DFT results

Mo5Cr11(10-1) surface (Pm) | r2SCAN+rVV10 | surface energy per unit area 3.00 J/m^2
CaMn2F6 (P42/mnm) | HSE06 hybrid DFT | HSE06 maximum zone-center phonon frequency without the non-analytical term correction 459 1/cm | IR intensity of the strongest mode (HSE06) 713 km/mol per formula unit | HSE06 total integrated infrared absorption intensity per unit volume 18.39 km/mol per Å³ | HSE06 intensity of the strongest IR band as a share of the total IR intensity 30 %